Calculated properties

| crystal | space group | system | functional | remark | electron affinity [eV] |
|---|---|---|---|---|---|
| ZrS3 | - | atomically thin sheet | r2SCAN meta-GGA | - | 4.78 |
| MoWSe3Te | Pmc21 | atomically thin sheet, 1 layer | PBE+D3(BJ) | doubtful | 3.85 |
| K3P(0001) slab | P63/mmc | 20.3 Å film | DFT (PBE) | - | 1.87 |
| SiGeO4(110) slab | C2221 | 15.0 Å film | HSE06 hybrid DFT | - | 3.73 |
| Bi2Ca2Sr2O(100) slab | Imm2 | 4.8 Å film | DFT (PBEsol) | - | 2.04 |
| Sb2STe2 | R3m | atomically thin sheet, 1 layer | DFT-LDA | doubtful | 4.24 |
| SnSiGe2 | P63mc | (10-10) surface, 3.6 Å film, hydrogen-capped | DFT (PBEsol) | - | 3.63 |
| SiGe | R-3m | (10-10) surface, 3.4 Å film, hydrogen-capped | r2SCAN meta-GGA | - | 2.88 |
| Pb7S6Se(110) slab | C2/m | 8.3 Å film | DFT-LDA | - | 3.94 |
| Ga2InAs3(100) slab | Imm2 | 4.1 Å film | HSEsol | - | 3.45 |
| GeSi2N4(010) slab | P21/m | 7.4 Å film | HSE06 hybrid DFT | - | 4.46 |
| Pt2SSe3 | Pm | sheet, 1 layer | r²SCAN+rVV10 | doubtful | 4.31 |